Computed values

thermal ALD of RhAl on Al/Rh-terminated RhAl(110) from Rh(Me-amd)(CO)2, then AlCl3, then H2, doses: 10 Pa for 2 s then 100 Pa for 10 s then 100 Pa for 10 s, with 5 s purges, Me-amd: N,N'-dimethylacetamidinate | a mean-field microkinetic model on rev-vdW-DF2 (worse than guessing on published processes) (remark: this model missed its lab check; growth from the precursor alone may be false; the precursor already loosens a ligand as it lands; the model has no sink for the precursor's carbon, so any that stays limits growth; by-products leave only because the model's crowding weakens their binding; unlimited, CVD-like growth from an endless supply of gas, off the film's composition, with solid Al2O3 favoured) | net areal density of Al atoms added per cycle at 100 °C: 0.00 atoms/nm² | net areal density of Rh atoms added per cycle at 100 °C: 2.0 atoms/nm²
thermal ALD of CoAl on Al/Co-terminated CoAl(110) from Co(iPr-dad)2, then Al(CH3CH(CH2)CH3)3, doses: 10 Pa for 2 s then 100 Pa for 10 s, with 5 s purges, iPr-dad: 1,4-diisopropyl-1,4-diazabutadiene | a mean-field microkinetic model on r2SCAN+rVV10//rev-vdW-DF2 (worse than guessing on published processes) (remark: this model missed its lab check; the model has no sink for the precursor's carbon, so any that stays limits growth; the slab's lower magnetic state isn't used; no growth of CoAl, with solid C favoured; that may be false, as this functional puts deposition too far uphill) | net areal density of Al atoms added per cycle at 200 °C: 0.013 atoms/nm²
thermal ALD of RuAl on Al/Ru-terminated RuAl(110) from Ru(acac)2(CO)2, then Al(C2H5)3, doses: 10 Pa for 2 s then 100 Pa for 10 s, with 5 s purges, acac: acetylacetonate | a mean-field microkinetic model on r2SCAN+rVV10//rev-vdW-DF2 (worse than guessing on published processes) (remark: this model missed its lab check; the model has no sink for the precursor's carbon, so any that stays limits growth; the slab's lower magnetic state isn't used; no growth of RuAl, with solid Al2O3 favoured; that may be false, as this functional puts deposition too far uphill) | net areal density of Al atoms added per cycle at 200 °C: 0.00 atoms/nm² | net areal density of Ru atoms added per cycle at 200 °C: 0.00 atoms/nm²
Ni₂Al₃ growth by thermal ALD from nickel N,N'-dimethylacetamidinate, Ni(Me-amd)2, and then AlH(CH₃)₂ on aluminum-terminated Ni₂Al₃(101̄1), doses: 10 Pa for 2 s then 100 Pa for 10 s, with 5 s purges, Me-amd: N,N'-dimethylacetamidinate | a mean-field microkinetic model on rev-vdW-DF2 (worse than guessing on published processes) (remark: this model missed its lab check; growth from the precursor alone may be false; the precursor already loosens a ligand as it lands; the model has no sink for the precursor's carbon, so any that stays limits growth; saturation is unsure, as dense layers rebuild the surface; by-products leave only because the model's crowding weakens their binding; growth, off the film's composition, with solid AlN favoured; the amount may depend on the film's assumed reach; the co-reactant alone keeps depositing its own metal) | net areal density of Al atoms added per cycle at 100 °C: 38 atoms/nm² | net areal density of Ni atoms added per cycle at 100 °C: 9.9 atoms/nm²
thermal ALD of CuAl on Al/Cu-terminated η2-CuAl(001) (axes b < c < a) from Cu(hfac)2, then AlCl3, then H2, doses: 10 Pa for 2 s then 100 Pa for 10 s then 100 Pa for 10 s, with 5 s purges, hfac: hexafluoroacetylacetonate | a mean-field microkinetic model on r2SCAN+rVV10//rev-vdW-DF2 (worse than guessing on published processes) (remark: this model missed its lab check; the precursor already loosens a ligand as it lands; the model has no sink for the precursor's carbon, so any that stays limits growth; saturation is unsure, as dense layers rebuild the surface; no growth of CuAl, with solid Al2O3 favoured; that may be false, as this functional puts deposition too far uphill) | net areal density of Al atoms added per cycle at 400 °C: 0.00 atoms/nm² | net areal density of Cu atoms added per cycle at 400 °C: 0.00 atoms/nm²
thermal ALD of Al₃Ta on Al-terminated Al₃Ta(110) using Ta(CH₃)₃Cl₂ and then Al(CH₃)₃, doses: 10 Pa for 2 s then 100 Pa for 10 s, with 5 s purges | a mean-field microkinetic model on optB88-vdW//rev-vdW-DF2 (worse than guessing on published processes) (remark: this model missed its lab check; growth from the precursor alone may be false; the model has no sink for the precursor's carbon, so any that stays limits growth; saturation is unsure, as dense layers rebuild the surface; no growth of Al3Ta, with solid TaC favoured; that may be false, as this functional puts deposition too far uphill) | net areal density of Al atoms added per cycle at 200 °C: 0.00 atoms/nm² | net areal density of Ta atoms added per cycle at 200 °C: 0.011 atoms/nm²
thermal ALD of CuAl2 on Al-terminated θ-CuAl2(001) from [Cu(Me-amd)]2, then Al(N(CH3)2)3, then H2, doses: 10 Pa for 2 s then 100 Pa for 10 s then 100 Pa for 10 s, with 5 s purges, Me-amd: N,N'-dimethylacetamidinate | a mean-field microkinetic model on RPBE//rev-vdW-DF2 (worse than guessing on published processes) (remark: this model missed its lab check; growth from the precursor alone may be false; the precursor already loosens a ligand as it lands; the model has no sink for the precursor's carbon, so any that stays limits growth; saturation is unsure, as dense layers rebuild the surface; no growth of CuAl2, with solid C favoured; that may be false, as this functional puts deposition too far uphill; the cycles swing, perhaps falsely, and their mean is taken) | net areal density of Al atoms added per cycle at 200 °C: -0.065 atoms/nm² | net areal density of Cu atoms added per cycle at 200 °C: 0.066 atoms/nm²